First-principles data

- SiI2CH3(a) → CH3(a) + SiI2(a) at the Si-terminated TaSi2(10-12) surface: rev-vdW-DF2 (remark: this method missed its lab check) Ea from the adsorbed reactant 1.07 eV